Simulation summary

Formula; Case; Functional; r(Fe–O_phenolic) [Å]; Fe–O coordination distance for the bound carboxyl group [Å]; Shortest Fe–O(water) distance [Å]; Length of the longest iron–water bond [Å]
[Fe(C7H4O3)(H2O)4]+ in aqueous media; "octahedral, sextet, ligand bound by 1 carboxyl O and 1 phenolic O; ligand, in any protonation state: salicylate"; B3LYP-D4/C-PCM with no outer waters; 1.871; 1.940; 2.123; 2.149